DFT results

r2SCAN meta-GGA run on Ru replacing Ni at a (101) twin boundary in NiSi (MnP-type), solute coverage 0.99 atoms/nm² (remark: a lower structure may exist; the solute's site lies off the boundary plane) finished: min. Ru-Si interatomic distance, d_min = 2.31 Å, min. Ru-Ni interatomic distance, d_min = 2.66 Å, Bader charge qB of the Ru impurity = -1.14 e, additional expansion perpendicular to the boundary plane vs. the clean boundary = 0.03 Å